{"compound": "rhombohedral Ba2NdSbO6", "space_group": "R-3, rhombohedral", "method": "DFT-HSE06", "formation energy from the elements [eV atom⁻¹]": -2.66}
{"compound": "CoOsS4", "space_group": "P21/c", "method": "DFT-r2SCAN", "formation energy from the elements [eV atom⁻¹]": -0.47}